DFT results

formula & space group & theory & result \\
\hline
Nd$_{2}$Sb & I4/mmm, no. 139 & r²SCAN+rVV10 & electric field gradient (EFG) V$_{zz}$ at antimony nuclei 0.39 ×10²¹ V/m²; magnitude of the Sb quadrupole coupling constant 5.18 MHz; highest-frequency Sb NQR line 1.55 MHz \\
η-AuSn4 & Ccce & r2SCAN meta-GGA & electric field gradient (EFG) V$_{zz}$ at gold nuclei 4.41 ×10²¹ V/m²; quadrupole asymmetry parameter for gold 0.23; magnitude of the Au quadrupole coupling constant 58.3 MHz; highest-frequency Au NQR line 29.4 MHz; electric field gradient (EFG) V$_{zz}$ at tin nuclei 4.30 ×10²¹ V/m²; quadrupole asymmetry parameter for tin 0.77 \\